{"formula": "tetragonal Sc2FeS4", "sg": "I4_1/amd", "case": "neutral scandium-site vacancy, 28-atom cell, from the pure elements", "xc": "PET-OMat-S (machine-learned potential)", "formation energy E_f [eV]": 5.76}
{"formula": "trigonal SrSnF6", "sg": "P312", "case": "substitutional tantalum on the tin site, 1 in 6", "xc": "HSE06", "computed maximum gap around the Fermi energy [eV]": 6.881, "computed ε(lowest unoccupied) − ε(highest occupied) [eV]": 1.166, "total spin moment ms of the cell [μB]": 1, "largest atomic spin magnetic moment [μB]": 0.525}
{"formula": "tetragonal YNi4Sb2", "sg": "P4_2/mnm", "xc": "r2SCAN+SOC", "density of states N(E) averaged over approximately EF ± 0.4 eV [states/eV per atom]": 0.760}
{"formula": "orthorhombic KTlSe3", "sg": "Cmc2_1", "case": "substitutional tin on the thallium site, 1 in 8", "xc": "r2SCAN", "lattice parameter a [Å]": 7.639, "b lattice parameter [Å]": 10.40, "lattice parameter c [Å]": 7.557, "average nearest-neighbor distance at the 2-coordinate dopant site [Å]": 2.863, "volumetric strain based on volume per atom [%]": -0.948}
{"formula": "orthorhombic dimagnesium silicate", "sg": "Cmc2_1", "case": "substitutional scandium on the magnesium site (4-fold site), 1 in 12", "xc": "r2SCAN", "total spin moment ms of the cell [μB]": 0.958, "largest atomic spin magnetic moment [μB]": 0.580}
{"formula": "orthorhombic BeCd4Te5", "sg": "Imm2", "xc": "HSE06", "computed maximum gap around the Fermi energy [eV]": 1.806, "computed ε(lowest unoccupied) − ε(highest occupied) [eV]": 1.806}
{"formula": "tetragonal Rb2TaSCl5", "sg": "I4mm", "case": "neutral tantalum-site vacancy, 36-atom cell, from the pure elements", "xc": "PBEsol", "formation energy E_f [eV]": 6.16}
{"formula": "tetragonal Nb3Au2", "sg": "I4/mmm", "case": "substitutional silicon on the niobium site (next to 5 Au and 9 Nb), 3.7% Si", "xc": "BEEF-vdW", "density of states N(E) averaged over approximately EF ± 0.4 eV [states/eV per atom]": 0.663}
{"formula": "tetragonal Lu2Cu2In", "sg": "P4/mbm", "xc": "BEEF-vdW", "remark": "doubtful: it includes the strain energy of another functional's geometry", "formation energy per atom [eV per atom]": -0.34}
{"formula": "monoclinic Ga5N2PAs2", "sg": "Cm", "case": "neutral gallium-site vacancy (next to 1 N), 30-atom cell, from the pure elements", "xc": "r2SCAN", "formation energy E_f [eV]": 2.42}
{"formula": "tetragonal Fe5Co2Pt2Ni(110) surface", "sg": "P4mm", "case": "3.8 Å film", "xc": "r2SCAN", "work function Φ [eV]": 4.80}
{"formula": "orthorhombic MoSSe", "sg": "Pmma", "case": "neutral selenium-site vacancy, 24-atom cell", "xc": "r2SCAN+D3(BJ)", "computed ε(lowest unoccupied) − ε(highest occupied) [eV]": 0.169}